Simulation summary

Calculations on the reaction FC6H4NH2 → C6H5FN* + H* (by N-H scission, opening one of the surface's Si-O bonds) on a-SiO2 with an OH site density of 4.1 sites/nm² (in-plane cell area 1.45 nm², pressure of the gas 10 Pa) with transition-state theory on optB88-vdW//r2SCAN+rVV10 (remark: r2SCAN+rVV10 missed its lab check on sticking probabilities; one patch of a glass that a learned potential made; the slab has a lower form; with estimated vibrations) yield a log10(k/s⁻¹) from the adsorbed state at 250 °C of -4.7. Calculations on N on O's site in amorphous InGaZnO4 of low density (5.53 g/cm³) (at an O site originally bonded to Zn at 2.07 Å, In at 2.09 Å, In at 2.15 Å, Zn at 2.17 Å, Fermi level at the conduction band minimum, against ½N2 and ½O2) with HSE06 (remark: a learned potential made the glass; not checked against measurements, and a related check on crystals missed; one site in one model) yield an E_form, charge state +1 of 5.77 eV and an E_form, charge state -1 of 4.01 eV.